Task: estimate the DFT (PBE) result for ZrSn2S5Se in P3m1.
Answer: effective mass of electrons 0.61 m₀

Q: What does DFT (PBE) give for HgTe in P3221 (remark: doubtful)?
A: The effective mass of electrons is 0.48 m₀.
Experiment gives HgTe (zincblende, F-43m) an electron mass of 0.03 m_e (300 K, density-of-states).

Q: What does DFT (PBEsol) give for TaVO<sub>5</sub> in P2/m (under an applied pressure of 20 GPa) (remark: doubtful)?
A: The effective mass of electrons is 0.60 m₀.

Q: What does DFT-LDA give for huntite-type YSc<sub>3</sub>B<sub>4</sub>O<sub>12</sub> (remark: doubtful)?
A: The effective mass of electrons is 5.41 m₀.

Q: What does DFT (PBEsol) give for Mg3Cd3S5Se in P3m1?
A: The effective mass of electrons is 0.17 m₀.

Task: estimate the DFT-LDA result for Ga2AlN3 in R3.
Answer: effective mass of electrons 0.23 m₀

Task: estimate the r2SCAN+D4 result for bismuth sesquioxide in Fd-3m.
Answer: effective mass of electrons 0.54 m₀

Task: estimate the DFT (PBEsol) result for chalcopyrite-type zinc tin diphosphide (+2.4% (100) biaxial strain, out-of-plane dimension fixed).
Answer: effective mass of electrons 0.05 m₀

Q: What does DFT (PBEsol) give for Pb<sub>3</sub>Nb<sub>2</sub>SnO<sub>9</sub> in Pm (remark: doubtful)?
A: The effective mass of electrons is 1.75 m₀.

Task: estimate the DFT (PBEsol) result for Cd<sub>3</sub>SeTe<sub>2</sub> in I-4m2 (-1.2% [100] uniaxial strain).
Answer: effective mass of electrons 0.05 m₀

Q: What does r2SCAN meta-GGA give for C<sub>3</sub>Si<sub>2</sub> in R3m?
A: The effective mass of electrons is 0.41 m₀.

Task: estimate the DFT (PBEsol) result for Cu<sub>2</sub>ScAlO<sub>4</sub> in C2/m.
Answer: effective mass of electrons 0.66 m₀

Task: estimate the DFT (PBEsol) result for NaBrF in I4/mmm.
Answer: effective mass of electrons 0.63 m₀

Task: estimate the DFT (PBEsol) result for Al4PAs3 in Amm2.
Answer: effective mass of electrons 0.30 m₀

Q: What does DFT (PBE) give for LaSi<sub>2</sub>NbO<sub>8</sub> in I-4m2 (remark: doubtful)?
A: The effective mass of electrons is 6.12 m₀.

Q: What does DFT-LDA give for YAlN<sub>2</sub> in R-3m?
A: The effective mass of electrons is 0.31 m₀.

Task: estimate the DFT (PBE) result for Hf<sub>3</sub>ZrO<sub>8</sub> in I-42m (-2.4% (100) biaxial strain).
Answer: effective mass of electrons 0.81 m₀

Task: estimate the DFT (PBE) result for Al<sub>7</sub>As<sub>6</sub>Sb in R3m.
Answer: effective mass of electrons 0.33 m₀

Q: What does DFT (PBE) give for SrPbZr2O6 in Pmm2 (+0.8% biaxial strain in the (010) plane) (remark: doubtful)?
A: The effective mass of electrons is 1.28 m₀.

Q: What does PBE+D3(BJ) give for rock salt zinc monoxide?
A: The effective mass of electrons is 0.18 m₀.
In experiments on ZnO (wurtzite, P63mc), the electron mass is 0.28 m_e (isotropic).

Q: What does r2SCAN meta-GGA give for Hf<sub>2</sub>ZrTiO<sub>8</sub> in P2?
A: The effective mass of electrons is 0.99 m₀.

Q: What does r2SCAN meta-GGA give for TiWO5 in Pmc21 (+2% biaxial strain in the (001) plane)?
A: The effective mass of electrons is 1.38 m₀.

Task: estimate the r2SCAN meta-GGA result for 6H-carborundum (+0.5% (0001) biaxial strain).
Answer: effective mass of electrons 0.47 m₀
When unstrained SiC (6H, P63mc) is measured, the electron mass is 0.61 m_e.

Task: estimate the DFT (PBEsol) result for ScAl<sub>3</sub>O<sub>6</sub> in R3.
Answer: effective mass of electrons 2.47 m₀